Computed values

antipolar Hf0.5Zr0.5O2 (orthorhombic, Pbca, No. 61) with cation-site occupancies of 12.5% La and 6.25% Ti and a compensating O-site vacancy fraction of 3.12%, stress-free, one quasi-random Hf13Zr13La4Ti2O62 cell / r2SCAN+rVV10 / effective coordination number of Ti 4.8 / mean bond length of Ti 1.938 Å / effective coordination number of O 3.2 / mean bond length of O 2.128 Å
N_O in amorphous In-Ga-Zn-O (In:Ga:Zn = 3:1:2), charge +1, as N bonded to an O, with O bonded to Zn at 1.94 Å, In at 2.38 Å, In at 2.44 Å, and N bonded to Zn at 1.99 Å, In at 2.13 Å, In at 2.34 Å / DFT-r2SCAN (remark: a learned potential made the glass) / O-N bond length 1.528 Å / highest harmonic wavenumber of the defect's atoms, with the host held 763 cm-1 / Bader charge of that O -0.91 e / Bader charge of that N -0.87 e
wurtzite GaN alloyed with Mg and Hf at 25% and 25% of the cation sites, respectively, stress-free, one quasi-random Ga24Mg12Hf12N48 cell / r2SCAN+rVV10 (remark: not checked against measurements) / static permittivity perpendicular to c (at fixed strain) 10.22 / static permittivity along c (at fixed strain) 13.76
gaseous RhCp(SMe2), name: (cyclopentadienyl)(dimethyl sulfide)rhodium / ωB97M-V//ωB97X-D3(BJ) (remark: a ground state's spin is unsure) / ground-state spin multiplicity 3